Sr2CaSnO (space group P4/mmm, tetragonal) was studied in r2SCAN+rVV10, where its states at the Fermi level per eV per atom of its element (Sr 4d) equals 0.007, its states at the Fermi level per eV per atom of its element (Ca 3d) equals 0.007, its states at the Fermi level per eV per atom of its element (Sn 5s) equals 0.00, its states at the Fermi level per eV per atom of its element (Sn 5p) equals 0.010 and its states at the Fermi level per eV per atom of its element (O 2p) equals 0.00.
KYPo2 (space group R-3m, rhombohedral) was studied in r2SCAN+rVV10 shifted to the HSE06 gap, where its calculated onset above band gap equals 0.80 eV, its onset of direct absorption at 10 per μm equals 2.59 eV, its direct absorption at 589 nm equals 0.00 per μm and its efficiency of an ideal solar cell 0.5 μm thick by direct absorption equals 7.9 %.